formula & case & functional & remark & result \\
\hline
clean Si(001)-2×1 & band of the rock of SiH3 bonded to Sn (2 modes per cell) at the reacting site after the step SiH4(g) → SiH3* + H* (at the two atoms of one dimer (bare Si and bare Sn)), 2.4 nm² cell & rev-vdW-DF2 & not checked against measurements; the product may have lower forms & infrared intensity (per cell, field normal to the surface) 1.5 km/mol \\
α-cristobalite SiO2(101) with 4.9 single silanols per nm² & band of the bend of OH bonded to Hf and Si (one mode per cell) at the reacting site after the step Hf-O-H* + HfCl4 → Hf-O-HfCl3* + HCl (earlier: HfCl4 binds at O-H and loses Cl as HCl, then H2O replaces the grafted group's Cl with OH, releasing HCl (three times)), 1.6 nm² cell & r²SCAN+rVV10 & not checked against measurements; the product may have lower forms & infrared intensity (per cell, field normal to the surface) 130 km/mol \\
β-Si3N4(0001) covered with NH2 (6.0 nm⁻²) and NH (6.0 nm⁻²) & band of the Si-N stretch of NH2 bonded to Si (mixed with the motion of the slab's own bonds; 2 modes per cell) at the reacting site before the step N-H* + SiMe3(NMe2) → N-SiMe2(NMe2)* + CH4, computational cell 1.5 nm² in area & DFT (PBEsol) & not checked against measurements & infrared intensity (per cell, field normal to the surface) 34 km/mol \\
H-terminated Ge(100)-(2×1) (one H per dimer atom) & band of the antisymmetric deformation of CH3 bonded to Si (6 modes per cell) at the reacting site after the step Ge-H* + SiMe3(NMe2) → Ge-SiMe3* + HNMe2, computational cell 1.3 nm² in area & r²SCAN+rVV10 & not checked against measurements; this method's intensities are noisy on Si and Ge, and weak ones by twofold or more; the product may have lower forms & infrared intensity (per cell, field normal to the surface) 6.8 km/mol \\
hydroxyl-terminated α-Al2O3(0001) (15.3 μ-OH/nm²) & band of the O-H stretch of OH bonded to two Al (the lower in wavenumber of 2 such; one mode per cell) at the reacting site before the step O-H* + SiCl4 → O-SiCl3* + HCl, computational cell 1.4 nm² in area & DFT (PBEsol) & not checked against measurements; rough, from few k-points & infrared intensity (per cell, summed over both in-plane directions) 27 km/mol \\
hydroxylated m-HfO2(-111) with 2.3 terminal and 2.3 bridging OH groups per nm² & band of the O-H stretch of hydrogen-bonded OH bonded to two Hf (one mode per cell) at the reacting site before the step Mo(CO)6 → Mo(CO)5* + CO, computational cell 1.3 nm² in area & rev-vdW-DF2 & not checked against measurements & infrared intensity (per cell, field normal to the surface) 37 km/mol \\